Calculated properties

PBE+D3(BJ) run on AgAuCl2 [P3m1] finished: formation energy = -0.12 eV/atom
PET-OMat-S (machine-learned potential) run on NbZr [P21/m] finished: formation energy = 0.07 eV/atom
MACE-MPA-0+D3(BJ) (machine-learned potential) run on Zn5Mg3O8 [P3m1], P3m1 ordering, 25% unlike pairs finished: formation energy = -2.05 eV/atom
SevenNet-0 (machine-learned potential) run on LuLaSi2O7 [C2] finished: formation energy = -3.28 eV/atom
GGA-PBE run on Al3As2Sb [I-4m2] finished: formation energy = -0.36 eV/atom
optB88-vdW run on TaNb3CN3 [Pmm2] (remark: doubtful: it includes the strain energy of another functional's geometry) finished: formation energy = -1.08 eV/atom
GGA-PBEsol run on BiSbSTe2 [Pm] finished: formation energy = -0.18 eV/atom
GGA-PBEsol run on Ta2NbGe2Si4 [C2] (remark: doubtful: it includes the strain energy of another functional's geometry) finished: formation energy = -0.50 eV/atom
GGA-PBEsol run on AgNiSi4 [P4/mmm] finished: formation energy = 0.00 eV/atom
GGA-PBEsol run on Nb3ZrO8 [C222] finished: formation energy = -2.78 eV/atom
r²SCAN+D3(BJ) run on Al3B3N4P2 [Amm2] (remark: doubtful: it includes the strain energy of another functional's geometry) finished: formation energy = -0.42 eV/atom
rev-vdW-DF2 run on W4STe7 [Cm] finished: formation energy = -0.15 eV/atom